Computed values

At the r2SCAN+rVV10 level, a single O adatom on uncoated TaC(100) shows a minimum adatom–Ta distance in the ground-state adsorption geometry of 1.73 Å, a Δz from the clean surface's topmost atom, at the most stable binding site of 2.17 Å, a QTAIM (Bader) charge at the minimum-energy site of -0.98 e and an abs(m_s) of the adatom from Hirshfeld partitioning, lowest-energy adsorption site of 0.00 μ_B.
According to r2SCAN+rVV10, an isolated Mn adatom on Ta(110) under 3% biaxial tensile strain has a minimum adatom–Ta distance in the ground-state adsorption geometry of 2.64 Å, a Δz from the clean surface's topmost atom, at the most stable binding site of 1.94 Å, a QTAIM (Bader) charge at the minimum-energy site of -0.06 e and an abs(m_s) of the adatom from Hirshfeld partitioning, lowest-energy adsorption site of 4.13 μ_B.